Computed values

- Tl2ThTe3 in P21/m, (100) facet: r2SCAN+rVV10 surface energy γ 0.25 J/m²